Computed values

LiZrRhPb in F-43m; WC (remark: doubtful); hole mass (harmonic mean over directions): 0.925 m_e
Cl1 F2 K1 in R-3m; MS1 (remark: doubtful); hole mass (harmonic mean over directions): 3.752 m_e
Br2 Cl1 In1 Sr1 in P21/m; WC; hole mass (harmonic mean over directions): 4.674 m_e
C3 Si2 Zr1 in Imm2; r²SCAN; hole mass (harmonic mean over directions): 0.814 m_e
Ag1 Cl2 Cu1 in P-4m2; AM05; hole mass (harmonic mean over directions): 0.741 m_e; shear modulus (Hill average): 6.37 GPa; Young's modulus (Hill average): 18.22 GPa; elastic constant C11: 54.06 GPa; elastic constant C12: 30.95 GPa
Ag1 S2 Sc1 in P-421m; r²SCAN; hole mass (harmonic mean over directions): 0.600 m_e; highest zone-centre vibration of the computed cell: 312.0 cm⁻¹
K2 O1 in P42/mnm; DFT-LDA (remark: doubtful); hole mass (harmonic mean over directions): 2.551 m_e
Ba1 F6 Si1 in R-3; vdW-DF3-opt1; hole mass (harmonic mean over directions): 2.886 m_e
HfZr3O8 in P1; vdW-DF (remark: doubtful); hole mass (harmonic mean over directions): 2.551 m_e
K2Pb2Se3 in C2/m; GGA-PBEsol (remark: doubtful); hole mass (harmonic mean over directions): 0.466 m_e
Ag3 Nb1 S4 in I-43m; r2SCAN+rVV10; hole mass (harmonic mean over directions): 0.958 m_e
InAl2As2Sb in P3m1; PBEsol+D3; hole mass (harmonic mean over directions): 0.145 m_e; shear modulus (Hill average): 30.82 GPa; Young's modulus (Hill average): 79.31 GPa; elastic constant C11: 109.0 GPa; elastic constant C12: 40.85 GPa